Ta2LuLaN4O2 (Fmm2)
functional: DFT (r2SCAN)
remark: doubtful: the cell and its end members may not have kept one structure
enthalpy of mixing ΔH_mix from the Fmmm end members LaTaN2O and LuTaN2O: 2.019 meV per atom